Au5Sn [R32] was studied in WC, where its D(E) averaged from about 0.4 eV below to about 0.4 eV above EF equals 0.268 states/eV per atom.

A two-dimensional (2D) nanosheet of monoclinic ZrSn2S2Se4 [Cm, monoclinic] (1 layer thick) was studied in LDA, where its IP equals 6.14 eV.

In substituting for Sn (next to 6 S) in Hf2Sn2S7Se [P3m1] (1 in 6) was studied in r²SCAN+D3(BJ), where its substitution energy E_sub equals 0.78 eV.

Within r²SCAN, hexagonal La6InPb2 [P-62m, hexagonal] is found to have a D_calc of 7.279 g/cc, an average nearest-neighbor distance ⟨dNN⟩ of 3.356 Å, an a-axis lattice constant of 8.851 Å, a c lattice constant of 4.582 Å and a mean bond length at the Pb site for 9-fold coordination of 3.435 Å.

tetragonal La10Ag8ZnCu [I4/mmm, tetragonal] was studied in MACE-MPA-0 (machine-learned potential), where its Hill shear modulus equals 16.85 GPa, its E_VRH equals 45.18 GPa, its highest Γ-point phonon frequency of the simulation cell equals 113.9 1/cm, its ΔE_mix vs. P4/mmm La5Ag4Cu and P4/mmm La5Ag4Zn equals 1.986 meV atom⁻¹, its ν_VRH equals 0.341 and its polycrystalline longitudinal elastic wave velocity vl equals 3.121 km/s.

The (010) surface of ZnSnPSb [Cc] (4.2 Å film) was studied in vdW-DF-C09, where its E_vac − E_CBM equals 4.18 eV.

Within PBEsol, neutral H in an interstitial position in hexagonal AuCoO2 [P63/mmc, hexagonal] (32-atom simulation cell, with respect to the elemental phases) is found to have a ΔEf of 0.73 eV.

cubic Mn7CdO12 was studied in HSE06, where its D(E) averaged from about 0.4 eV below to about 0.4 eV above EF equals 0.099 states/eV per atom, its spin polarisation in the vicinity of the Fermi level equals 100 % and its maximum atom-resolved spin moment equals 3.598 μ_B.

chalcopyrite cadmium germanium arsenide was studied in PBEsol, where its R at 589 nm equals 39.42 %, its index of refraction at 589 nm equals 3.471, its imaginary part of the refractive index at 589 nm equals 1.711, its index of refraction at 193 nm equals 1.152 and its imaginary part of the refractive index at 193 nm equals 2.346. In the lab, it shows a refractive index of 3.6 (chalcopyrite, mid-infrared).

monoclinic CoTeI [P21/m, monoclinic] was studied in rev-vdW-DF2, where its average volume per atom equals 25.3 A^3/atom.

Within r²SCAN, tetragonal LaPt2Zn2 [I4/mmm, tetragonal] is found to have an average volume per atom of 19.4 A^3/atom.

Within r²SCAN+rVV10, a two-dimensional (2D) nanosheet of monoclinic MnGeCl4 [C2/m, monoclinic] (1 layer thick) is found to have an IP of 6.94 eV.

Within r²SCAN+rVV10, Hg replacing Cu in černýite (copper cadmium tin sulfide) (1 out of 8) is found to have a substitution energy E_sub of 1.45 eV.

C replacing P in triclinic Y6SbP2Se3 [P-1, triclinic] (1 out of 6) was studied in HSE06, where its D(E) averaged from about 0.4 eV below to about 0.4 eV above EF equals 0.258 states/eV per atom.

Within HSE06, W replacing Mo (next to 1 Mo and 7 Ta) in rhombohedral Ta4Mo3 [R3m, rhombohedral] (1 out of 12) (remark: doubtful: it includes the strain energy of another functional's geometry) is found to have a substitution energy E_sub of 0.19 eV.

tetragonal Y2ScInN [P4/mmm, tetragonal] was studied in vdW-DF3-opt2, where its D(E) averaged from about 0.4 eV below to about 0.4 eV above EF equals 0.493 states/eV per atom.

Within r²SCAN, Sn replacing Ge in hexagonal HfRh6Ge3P [P-6m2, hexagonal] (1 out of 9) is found to have a D(E) averaged from about 0.4 eV below to about 0.4 eV above EF of 0.441 states/eV per atom.

Within HSE06, monoclinic NaTlS3 [Cm, monoclinic] is found to have a computed widest DOS gap near the Fermi level EF of 1.942 eV and a computed occupied-unoccupied gap of 1.942 eV.

La substituting for Nb in L12 NbRu3 [Pm-3m] (1 in 8) was studied in PET-OMat-S (machine-learned potential), where its substitution energy E_sub equals 2.08 eV.

Within SevenNet-l3i5 (machine-learned potential), the (11-20) face of hexagonal PdSn [P63/mmc, hexagonal] (thickness t = 6.1 Å) is found to have a surface formation energy of 0.71 J m-2.

Ag substituting for K in KCuS [P63/mmc] (1 in 8) was studied in LDA (remark: doubtful: it includes the strain energy of another functional's geometry), where its substitution energy E_sub equals 2.77 eV.

monoclinic K2PuCl6 [C2/m, monoclinic] was studied in r²SCAN (remark: doubtful: the run may have ended in a false, metastable or unconverged electronic or spin state), where its formation enthalpy equals -2.19 eV/atom.

A two-dimensional (2D) nanosheet of trigonal HfSn2Se6 [P-31m, trigonal] (1 layer thick) was studied in MS2, where its IP equals 6.35 eV.

A neutral P monovacancy (next to 4 Ga) in trigonal Ga7AlN6P2 [P3m1, trigonal] (supercell of 48 atoms) was studied in r²SCAN, where its D(E) averaged from about 0.4 eV below to about 0.4 eV above EF equals 0.083 states/eV per atom.

Within r²SCAN+D3(BJ), BiPTe3 [C2/m] is found to have an average volume per atom of 31.3 A^3/atom.

beta-Mn-type Mo3Al2C was studied in r²SCAN+SOC (remark: doubtful: it includes the strain energy of another functional's geometry), where its formation enthalpy equals -0.22 eV/atom.

Within LDA, As replacing S (next to 2 Hg and 4 Mg) in orthorhombic Mg3HgS4 [Cmmm, orthorhombic] (1 out of 16) (remark: doubtful: it includes the strain energy of another functional's geometry) is found to have a substitution energy E_sub of 2.36 eV.

Within r²SCAN+rVV10, a sheet of Sn2PtSe6 [R-3] (2 layers) is found to have an IP of 6.26 eV.

Within r²SCAN, triclinic MgHg2Se2S [P1, triclinic] is found to have an electron effective mass of 0.06 m₀.

tetragonal Ba2TiRuO6 [P4/mmm, tetragonal] was studied in r²SCAN, where its a-axis lattice constant equals 3.979 Å and its c lattice constant equals 8.038 Å.

Neutral C in an interstitial position in orthorhombic Ti3Pt2PdZnIn2 [Amm2, orthorhombic] (supercell of 27 atoms) was studied in r²SCAN, where its maximum displacement of a host atom from its unrelaxed position equals 0.274 Å.

CaSc4Pd5 [P4/mmm] was studied in r²SCAN+D3(BJ)-ATM, where its formation enthalpy equals -0.90 eV/atom.